First-principles data

HSE06@PBE gives a sheet of LiBiCl4 (-0.75% biaxial strain in its plane) an electron affinity of 4.34 eV.